| Formula | System | Theory | Remark | Result |
|---|---|---|---|---|
| interface of Al0.0625Ga0.9375N with In0.125Ga0.875N, pseudomorphic on GaN(10−10) | - | HSE06+SOC | - | CBO (In0.125Ga0.875N relative to Al0.0625Ga0.9375N) -0.367 eV; calculated band gap of Al0.0625Ga0.9375N 3.323 eV; calculated band gap of In0.125Ga0.875N 2.769 eV |
| NiGe(101) [Pnma] on top of ScAl3(110) [Pm-3m] | - | r²SCAN+rVV10 | - | ideal work of separation (W_sep) 2.70 J m⁻²; minimum atom–atom distance between film and substrate 2.33 Å; contact potential Vc 1.16 eV |
| BiGa electrode on amorphous ZrO2 | - | r²SCAN with HSE06 band edges | a learned potential made the glass; doubtful | p-type Schottky barrier 3.947 eV |
| Ta2Te3(20-1) [C2/m] on top of Cr2AlC(10-10) [P6_3/mmc] | - | r²SCAN+rVV10 | - | ideal work of separation (W_sep) 0.52 J m⁻²; minimum atom–atom distance between film and substrate 2.60 Å; contact potential Vc 0.32 eV |
| CrO2(101) [P4_2/mnm] on top of TlBiTe2(0001) [R-3m] | - | r²SCAN+rVV10 | - | minimum atom–atom distance between film and substrate 2.50 Å; interface dipole barrier 1.56 eV |
| Ni3Al on an AlGaN2(10-10) substrate | - | r²SCAN | - | energy per unit interface area 2.41 J m⁻² |
| C(111) [Fd-3m] on top of BiTaO4(110) [Pnna] | - | r²SCAN+rVV10 | - | minimum atom–atom distance between film and substrate 1.40 Å |
| BaGe on a 6H-SiC(0001) substrate | - | r²SCAN with HSE06 band edges | this method failed its lab check | n-type Schottky barrier 0.59 eV; p-type Schottky barrier 2.32 eV |
| P in place of Si at the interface of NiSi(100) on Si(111) | 1.3×10¹⁴ per cm² | HSE06 | an idealized interface; the same calculation in r2SCAN failed its lab check | n-SBH shift relative to the undoped interface -0.09 eV |
| YCu2 on a Ge(111) substrate | - | r²SCAN with HSE06 band edges | this method failed its lab check | n-type Schottky barrier 0.52 eV; p-type Schottky barrier 0.14 eV |
| amorphous Tb0.6Sc0.4O1.5/4H-SiC stack | - | r²SCAN | a learned potential made the glass | gate insulator density ρ_ins 6.415 g/cc; ε∞ of the gate dielectric 3.950 |
| CuRhO2(01-12) [R-3m] deposited on PbZrO3(001) [Pbam] | - | r²SCAN+rVV10 with HSE06 band edges | - | VBO (CuRhO2 relative to PbZrO3) 0.91 eV; CBO (CuRhO2 relative to PbZrO3) -0.33 eV |